Computed values

At the DFT (PBE) level, the (11-20) face of CoCu (No. 187) (8.6 Å thick film) shows an E<sub>vac</sub> − E<sub>F</sub> of 3.91 eV.
At the revPBE level, a neutral vacancy on the nitrogen sublattice (site 3 of 4) in Ge<sub>3</sub>Si<sub>3</sub>N<sub>8</sub> (No. 44) (28-atom supercell, referenced to the pure elements) (remark: doubtful: it includes the strain energy of another functional's geometry) shows a formation energy E<sub>f</sub> of 2.77 eV.
At the MACE-MPA-0 (machine-learned potential) level, IrPtNi<sub>2</sub>Si<sub>4</sub> (No. 6) shows a K<sub>0</sub> of 177 GPa.
According to DFT (PBE), TaRe<sub>2</sub> (No. 139) has a density of electronic states g(E) within roughly 0.2 eV on either side of the Fermi level of 0.669 states/eV per atom and an avg. Fermi velocity v<sub>F</sub> of 6.381 10⁵ m/s.